{"formula": "Tl2Ra2Ca2Cu3O10", "sg": "No. 44", "xc": "r2SCAN+U", "states at the Fermi level [per eV per atom]": 0.033}
{"formula": "Ba4ZnBi4", "sg": "P42/nmc", "xc": "r2SCAN+rVV10", "states at the Fermi level [per eV per atom]": 0.77}
{"formula": "Zn2In3", "sg": "P63/mmc", "xc": "r²SCAN", "states at the Fermi level [per eV per atom]": 0.32}
{"formula": "HfCuAu2", "sg": "No. 59", "xc": "r²SCAN", "states at the Fermi level [per eV per atom]": 0.40}
{"formula": "Mg2Ag2Au", "sg": "C2/m", "xc": "r²SCAN", "states at the Fermi level [per eV per atom]": 0.27}
{"formula": "Mg5NiAg6", "sg": "No. 71", "xc": "r²SCAN", "states at the Fermi level [per eV per atom]": 0.39}
{"formula": "Co2MnAl", "sg": "No. 225", "xc": "r²SCAN", "states at the Fermi level [per eV per atom]": 0.41}
{"formula": "Mg3Ag4Ga2", "sg": "No. 12", "xc": "r²SCAN", "states at the Fermi level [per eV per atom]": 0.23}